Calculated properties

LAK on r2SCAN geometries predicts that an O atom (bonded to 1 In and 2 Zn; 3.31 Å from the defect) at an O vacancy (charge +2; the missing O was bonded to 2 Ga and 2 Zn; nearest metals Zn at 2.1 Å, Ga at 2.3 Å, Ga at 2.4 Å, Zn at 2.4 Å and Ga at 2.9 Å) in low-density a-InGaZnO₄ model with ρ = 5.53 g·cm⁻³ (remark: such values missed their lab check; a learned potential made the glass) has a ¹⁷O quadrupole coupling constant (C_Q) of 4.87 MHz.